Calculated properties

Crystal & Space group & Method & d$_{min}$(Zn–first shell) [Å] & Distance from Zn to its farthest first-shell neighbor [Å] \\
\hline
Hf$_2$Pt$_2$ZnHg & C2/m, no. 12 & r²SCAN & 2.696 & 3.227 \\
Cu$_2$ZnSnSe$_3$Te & Cm, no. 8 & r²SCAN & 2.477 & 2.636 \\
Zn5S3Te2 & C2 & HSE & 2.364 & 2.636 \\
SrCaY2Au4Zn4 & C2/m & r²SCAN & 2.591 & 2.621 \\
Hg3Zn3Se4Te2 & Cm & r²SCAN & 2.448 & 2.661 \\